At the r²SCAN on r²SCAN+rVV10 geometries level, a surface Ru atom (bonded to 9 Ru, and to Cl of the adsorbate; 1.2 Å below the adsorbate-free surface's top heavy atom) beside intact adsorbed HCl on Ru(0001), with a quarter layer of O in hcp hollows (2×2) (coverage 0.99 per nm²) (remark: at best metastable, as a reacted form is lower) shows a ground-state Bader charge of Ru of 0.07 e and a final-state Bader charge of Ru, including the core-hole charge of -0.22 e.